Computed values

formula  symmetry  case  theory  remark  energy of the cheapest swap of two unlike atoms [eV]
bismuth indium oxide (BiInO4)  #65  -  r2SCAN meta-GGA  -  0.68
strontium bismuth selenide (Sr3Bi2Se6)  #12  elements: metals  r2SCAN meta-GGA  -  -0.11
Cu3Au5  P4/mmm  -  r2SCAN meta-GGA  -  0.32
ScAu2  I4/mmm  -  r2SCAN meta-GGA  -  3.21
intermetallic YRh2Sn  #139  -  r2SCAN meta-GGA  -  1.52
calcium magnesium germanide (CaMgGe)  #62  -  r2SCAN meta-GGA  -  1.24
delafossite CuInO2  -  -  r2SCAN meta-GGA  -  2.40
intermetallic FeNi5  #12  -  r2SCAN meta-GGA  -  -0.28
CuGeAsSe  #29  elements: metals  r2SCAN meta-GGA  -  0.94
intermetallic Sc8PtAu2  #12  -  r2SCAN meta-GGA  -  0.18
half-Heusler ZrRhSb  -  -  r2SCAN meta-GGA  another defect is cheaper  5.58
bismuth gallium oxide (BiGaO4)  #65  -  r2SCAN meta-GGA  -  0.69